Computed values

crystal  case  theory  remark  result
H–Si(100)(2×1) with one Si–H bond per dimer atom  band of the Si-H stretch of SiH bonded to three Si (4 modes per cell) at the reacting site after the step Si-H* + MoCl5 → Si-MoCl4* + HCl, 1.2 nm² supercell  r2SCAN+rVV10  the product may have lower forms  intensity-weighted ⟨ν̃_harm⟩ 2182 1/cm; ν_anh (Morse estimate) 2103 1/cm; harmonic frequency with H replaced by D 1570 1/cm
Cu (111), bare  reaction Ru(tmm)(CO)3 → Ru(tmm)(CO)2* + CO* (Ru(tmm)(CO)3 = tricarbonyl(trimethylenemethane)ruthenium) at a full inhibitor layer of aniline (bound by aniline → C6H6N* + ½ H2; 5.4 per nm²), 1.48 nm² surface unit cell  r2SCAN+rVV10  not checked against measurements; a higher saddle may lie on the way; a surface atom is drawn up, over an unknown barrier; an unconfirmed saddle  apparent activation energy relative to the separated reactants 2.06 eV; activation barrier relative to the adsorbed state 2.43 eV; TS energy on the inhibited surface relative to that on the uninhibited surface, each at its best site 2.82 eV
N vacancy close to the Si₃N₄/Al₀.₂₅Ga₀.₇₅N interface for the two polar orientations of Al₀.₂₅Ga₀.₇₅N  1.2 Å into the amorphous Si3N4 from interface 1, the metal face, (0001), of Al0.25Ga0.75N against Si3N4, at a site bonded to 1 Ga + 2 Si  HSE  one site in one model; a metastable level; the glass itself may hold the carrier; this method missed its lab check  ε(+2/+1) − E_VBM, Al₀.₂₅Ga₀.₇₅N 0.72 eV; distance below the Al₀.₂₅Ga₀.₇₅N CBM of the Fermi level at which charge states +2 and +1 have equal formation energy 3.00 eV; (+2/+1) charge transition level above the VBM of amorphous Si₃N₄ 0.03 eV; depth of the (+2/+1) defect level below the conduction band edge of amorphous Si₃N₄ 4.41 eV
vacant O site in amorphous In–Ga–Zn oxide (In:Ga:Zn = 2:3:1)  sample average  DD-PBE0  a learned potential made the glass; not checked against measurements  E_c − E(+2/0), lowest-energy site for each charge state 0.25 eV